Computed values

## cubic Ca₃Ni₄Si₄ in I4̄3m, cubic
r2SCAN results
3d-projected electron count per Ni site in the occupied bands: 8.9
occupied Ni 3d band centre relative to E_F: -2.48 eV
3p-projected electron count per Si site in the occupied bands: 3.4
occupied Si 3p band centre relative to E_F: -3.11 eV

## monoclinic CuAuTe in C2/m, monoclinic
r²SCAN+rVV10 results
N(E_F) with SOC: 0.18 per eV per atom